Calculated properties

| formula | symmetry | system | functional | remark | mean electron mass [m_e] |
|---|---|---|---|---|---|
| K4SnS4 | P-43m | - | revPBE | - | 0.44 |
| rhombohedral HfNCl | R-3m | - | LDA | - | 0.97 |
| orthorhombic Ge2N2O | Cmc2_1 | - | PBEsol | - | 0.32 |
| hexagonal K2Be2AsSb | P-6m2 | - | LDA | - | 0.42 |
| trigonal W3MoSe5Te3 | P3m1 | shear strain of +4.5% between the [11-20] and [0001] directions | rev-vdW-DF2 | doubtful | 0.48 |
| tetragonal Pb2ZrTiO6 | P4/mmm | - | SCAN | doubtful | 0.81 |
| monoclinic GaAl7P8 | Pm | [010] axis strained uniaxially by -1% | r2SCAN | - | 0.33 |
| tetragonal HfSi5N8 | I-4 | - | PBEsol | - | 0.82 |
| orthorhombic ScPb2NbO6 | Pmm2 | - | LDA | doubtful | 0.91 |
| CdMg5Te6 | C2 | - | LDA | - | 0.42 |
| 2H-MoTe2 | - | (0001) plane strained biaxially by +1.5% | optB88-vdW | - | 0.81 |
| tetragonal Sr2HfSnO6 | P4/m | - | PBEsol | doubtful | 0.46 |
| MgHg2S3 | P3m1 | - | LDA | - | 0.05 |
| tetragonal HgBr | I4/mmm | shear strain of +1.12% between the [110] and [001] directions | rev-vdW-DF2 | - | 0.32 |
| cubic NaAg3I4 | P-43m | (001) plane strained biaxially by +1.5% | r2SCAN | - | 0.24 |
| MgTa2O6 | P42/mnm | - | WC | - | 1.66 |
| MgSnO3 | P4mm | - | PBE+D3(BJ) | - | 0.21 |
| In3Al2GaSe4Te2 | - | sheet | PBE+D4 | - | 0.21 |
| HfZr3O8 | Cmmm | - | r2SCAN | doubtful | 0.86 |
| rhombohedral SnGe4STe4 | R3m | - | r2SCAN+rVV10 | - | 0.21 |
| YNbO4 | Cmmm | at 5 GPa | PBE | - | 0.86 |
| monoclinic YScSi2O7 | C2/m | C2 chemical order, 67% hetero-pairs | PBEsol | - | 1.94 |
| Ge3Si3N8 | Cc | +0.75% biaxial strain in the (001) plane | PBE | - | 0.37 |
| orthorhombic In2Ga3P4As | Imm2 | - | revPBE | - | 0.07 |
| NaScHf2O6 | I-42m | - | optB88-vdW | doubtful | 5.08 |
| SnHfO3 | R-3 | -1.5% biaxial strain in the (0001) plane | optB88-vdW | - | 0.93 |
| monoclinic Pb3CdSe4 | C2/m | (100) plane strained biaxially by +1.5% | PBEsol | - | 0.19 |
| trigonal Mo2SeTe3 | P3m1 | - | rev-vdW-DF2 | - | 0.51 |
| Mg3WO6 | R-3 | - | PBEsol | doubtful | 1.75 |
| trigonal ZrSnS3Se | P3m1 | - | GLLB-SC | - | 0.47 |
| monoclinic SbAsF6 | Pm | - | PBE+D3(BJ) | - | 1.60 |
| cubic SnSiO4 | F-43m | - | PBEsol+U | - | 0.48 |